{"formula": "RuTi", "sg": "No. 221", "case": "potassium diffusion via vacancies, replacing titanium, with a titanium-site vacancy as its partner", "xc": "r2SCAN", "Bader charge on K at the saddle point [e]": 0.48, "m_K at the TS [μ_B]": 0, "saddle-point relaxation volume [Å3]": 8.6, "shortest K-Ru interatomic distance at the saddle point [angstrom]": 2.73, "shortest K-Ti interatomic distance at the saddle point [angstrom]": 3.08}
{"formula": "WN (tungsten mononitride)", "sg": "No. 221", "case": "migration of the potassium interstitial", "xc": "r2SCAN", "Bader charge on K at the saddle point [e]": 0.54, "m_K at the TS [μ_B]": 0, "saddle-point relaxation volume [Å3]": 20.9, "shortest K-N interatomic distance at the saddle point [angstrom]": 2.28, "shortest K-W interatomic distance at the saddle point [angstrom]": 2.84}
{"formula": "CNTi2", "sg": "No. 141", "case": "potassium diffusion via vacancies, ordered-alloy cell, substitutional defect at Ti as a complex with a Ti monovacancy", "xc": "r2SCAN", "Bader charge on K at the saddle point [e]": 0.58, "m_K at the TS [μ_B]": 0, "saddle-point relaxation volume [Å3]": 15.1, "shortest K-N interatomic distance at the saddle point [angstrom]": 2.30, "shortest K-C interatomic distance at the saddle point [angstrom]": 2.39, "shortest K-Ti interatomic distance at the saddle point [angstrom]": 2.94}